Computed values

Calculations on an O atom (bonded to 3 Ga at 1.88 to 1.93 Å) in amorphous oxide of In and Ga in the atomic ratio 1:2 (defect-free, melt-quenched sample 7) with r2SCAN meta-GGA (remark: such values missed their lab check; a learned potential made the glass) yield a ¹⁷O quadrupole coupling constant (C_Q) of 6.42 MHz and an asymmetry parameter of the nuclear quadrupole interaction of 0.26.
With HSE06 on r²SCAN geometries, we obtain for an O atom (of a hydroxyl; neighbours Zn at 1.98 Å (which has 4 O), In at 2.15 Å (5 O), Zn at 2.20 Å (4 O); H at 1.004 Å; 1.0 Å from the defect) at interstitial H (charge +1; as a hydroxyl; nearest metals Zn at 2.5 Å, Zn at 2.5 Å, In at 2.6 Å, Zn at 2.9 Å and Zn at 2.9 Å) in amorphous In-Zn oxide (In:Zn = 1:1) (remark: such values missed their lab check; a learned potential made the glass) a ¹⁷O quadrupole coupling constant (C_Q) of -4.22 MHz and an asymmetry parameter of the nuclear quadrupole interaction of 0.50.
With HSE06 on r²SCAN geometries, we obtain for an O atom (bonded to 3 In and 1 Ga at 2.05 to 2.16 Å) in amorphous oxide of In and Ga in the atomic ratio 3:1 (defect-free, melt-quenched sample 6) (remark: such values missed their lab check; a learned potential made the glass) a ¹⁷O quadrupole coupling constant (C_Q) of -1.87 MHz.
Calculations on an O atom (bonded to 2 In and 2 Zn; 2.88 Å from the defect) at an O vacancy holding one H (charge -1; as H on metal; the missing O was bonded to 1 Ga and 2 Zn; nearest metals Ga at 1.6 Å, Zn at 1.7 Å, Zn at 2.3 Å, Zn at 3.1 Å and Zn at 3.2 Å) in amorphous In-Ga-Zn oxide (In:Ga:Zn = 1:1:4) with LAK on r²SCAN geometries (remark: such values missed their lab check; a learned potential made the glass; metals trap two of the electrons, and in HSE06 such forms are almost never as stable as charge +1) yield a ¹⁷O quadrupole coupling constant (C_Q) of 1.26 MHz.
Calculations on an O atom (bonded to 2 In and 1 Ga at 1.91 to 2.17 Å) in amorphous phase of In-Ga-Zn-O with 4:1:1 cation stoichiometry (defect-free, melt-quenched sample 5) with r2SCAN meta-GGA (remark: such values missed their lab check; a learned potential made the glass) yield a ¹⁷O quadrupole coupling constant (C_Q) of 3.15 MHz and an asymmetry parameter of the nuclear quadrupole interaction of 0.72.
With LAK on r²SCAN geometries, we obtain for an O atom (neighbours Zn at 1.88 Å (which has 4 O), Zn at 2.04 Å (4 O), In at 2.24 Å (6 O), In at 2.30 Å (5 O); 2.37 Å from the defect) at interstitial H (charge -1; as H on metal; nearest metals Zn at 1.6 Å, In at 1.8 Å, Zn at 2.4 Å, Zn at 2.9 Å and Zn at 3.1 Å) in amorphous oxide of In and Zn in the atomic ratio 1:2 (remark: such values missed their lab check; a learned potential made the glass; usually not the lowest form at this charge) a ¹⁷O quadrupole coupling constant (C_Q) of 3.37 MHz and an asymmetry parameter of the nuclear quadrupole interaction of 0.51.
With LAK on r²SCAN geometries, we obtain for an O atom (bonded to 2 In and 2 Ga; to 3 In and 2 Ga without the defect; 3.24 Å from the defect) at an O vacancy holding two H (charge 0; as two H on metals; the missing O was bonded to 2 In and 2 Ga; nearest metals Ga at 2.0 Å, Ga at 2.0 Å, In at 2.6 Å, In at 2.6 Å and Ga at 3.5 Å) in amorphous oxide of In and Ga in the atomic ratio 2:1 (remark: such values missed their lab check; a learned potential made the glass; the sign means little, as η is near 1) a ¹⁷O quadrupole coupling constant (C_Q) of 2.48 MHz.
With r2SCAN meta-GGA, we obtain for an O atom (bonded to 1 In, 1 Ga and 1 Zn; 3.07 Å from the defect) at an O vacancy (charge +2; the missing O was bonded to 1 In, 2 Ga and 1 Zn; nearest metals In at 1.9 Å, Ga at 2.2 Å, Zn at 2.2 Å, Ga at 2.3 Å and Zn at 2.9 Å) in amorphous phase of In-Ga-Zn-O with 2:1:1 cation stoichiometry (remark: such values missed their lab check; a learned potential made the glass) a ¹⁷O quadrupole coupling constant (C_Q) of -2.90 MHz and an asymmetry parameter of the nuclear quadrupole interaction of 0.51.
Calculations on an O atom (of a hydroxyl; neighbours Ga at 1.88 Å (which has 4 O), Ga at 1.91 Å (5 O); H at 0.997 Å; 1.0 Å from the defect) at interstitial H (charge +1; as a hydroxyl; nearest metals Ga at 2.5 Å, Ga at 2.6 Å, Ga at 2.6 Å, Ga at 2.7 Å and Ga at 3.3 Å) in amorphous oxide of Ga and Zn in the atomic ratio 5:1 with LAK on r²SCAN geometries (remark: such values missed their lab check; a learned potential made the glass; includes a lasting rearrangement of the glass) yield a ¹⁷O quadrupole coupling constant (C_Q) of 6.29 MHz and an asymmetry parameter of the nuclear quadrupole interaction of 0.53.
With LAK on r²SCAN geometries, we obtain for an O atom (bonded to 1 Ga and 2 Zn; 2.35 Å from the defect) at interstitial H (charge -1; as a hydroxyl; nearest metals Zn at 2.3 Å, Zn at 2.4 Å, Zn at 2.4 Å, Zn at 2.7 Å and Ga at 2.9 Å) in amorphous oxide of Ga and Zn in the atomic ratio 1:2 (remark: such values missed their lab check; a learned potential made the glass; it may ionize in a larger cell; metals trap two of the electrons, and in HSE06 such forms are almost never as stable as charge +1; includes a lasting rearrangement of the glass) a ¹⁷O quadrupole coupling constant (C_Q) of 4.86 MHz.
Calculations on an O atom (bonded to 1 In, 1 Ga and 2 Zn; 3.51 Å from the defect) at an O vacancy (charge +2; the missing O was bonded to 2 In and 1 Zn; nearest metals In at 2.3 Å, Zn at 2.6 Å, Zn at 2.8 Å, In at 2.9 Å and Zn at 3.2 Å) in amorphous phase of In-Ga-Zn-O with 2:1:2 cation stoichiometry with r2SCAN meta-GGA (remark: such values missed their lab check; a learned potential made the glass) yield a ¹⁷O quadrupole coupling constant (C_Q) of 1.07 MHz and an asymmetry parameter of the nuclear quadrupole interaction of 0.79.
Calculations on an O atom (bonded to 1 In and 3 Zn; 3.84 Å from the defect) at two interstitial H from a split H2 (charge 0; as one H on metal and a hydroxyl; the metals nearest to either H are Zn at 1.6 Å, Zn at 2.3 Å, Zn at 2.4 Å, Zn at 2.4 Å and Zn at 2.6 Å) in amorphous oxide of In and Zn in the atomic ratio 1:3 with r2SCAN meta-GGA (remark: such values missed their lab check; a learned potential made the glass) yield a ¹⁷O quadrupole coupling constant (C_Q) of 2.03 MHz and an asymmetry parameter of the nuclear quadrupole interaction of 0.74.
With HSE06 on r²SCAN geometries, we obtain for an O atom (bonded to 1 In and 2 Ga at 1.88 to 2.13 Å) in amorphous oxide of In and Ga in the atomic ratio 1:5 (defect-free, melt-quenched sample 4) (remark: such values missed their lab check; a learned potential made the glass) a ¹⁷O quadrupole coupling constant (C_Q) of -4.25 MHz.
Calculations on an O atom (bonded to 2 In and 1 Zn at 1.90 to 2.10 Å) in amorphous oxide of In and Zn in the atomic ratio 5:1 (defect-free, melt-quenched sample 7) with r2SCAN meta-GGA (remark: such values missed their lab check; a learned potential made the glass) yield a ¹⁷O quadrupole coupling constant (C_Q) of 5.82 MHz and an asymmetry parameter of the nuclear quadrupole interaction of 0.18.
Calculations on an O atom (bonded to 1 Ga and 2 Zn; 3.71 Å from the defect) at an O vacancy (charge 0; the missing O was bonded to 2 Ga and 1 Zn; nearest metals Zn at 1.3 Å, Ga at 1.6 Å, Ga at 2.8 Å, Ga at 3.2 Å and Ga at 3.5 Å) in amorphous Ga-Zn oxide (Ga:Zn = 2:1) with r2SCAN meta-GGA (remark: such values missed their lab check; a learned potential made the glass; includes a lasting rearrangement of the glass) yield a ¹⁷O quadrupole coupling constant (C_Q) of 4.40 MHz and an asymmetry parameter of the nuclear quadrupole interaction of 0.68.
Calculations on an O atom (neighbours Ga at 1.93 Å (which has 4 O), Zn at 1.93 Å (4 O), In at 2.10 Å (5 O), Zn at 2.34 Å (5 O); H at 2.04 Å; 1.78 Å from the defect) at an O vacancy with one H 3.7 Å away (charge -1; as H on metal; the missing O was bonded to 1 In, 1 Ga and 2 Zn; the metals nearest to the vacant site are Ga at 1.2 Å, Ga at 1.7 Å, Ga at 2.8 Å, Zn at 3.0 Å and In at 3.3 Å) in amorphous InGaZnO₄ cooled from the melt at 3 K/ps with HSE06 on r²SCAN geometries (remark: such values missed their lab check; a learned potential made the glass; it may ionize in a larger cell; metals trap two of the electrons, and in HSE06 such forms are almost never as stable as charge +1) yield a ¹⁷O quadrupole coupling constant (C_Q) of 4.17 MHz and an asymmetry parameter of the nuclear quadrupole interaction of 0.67.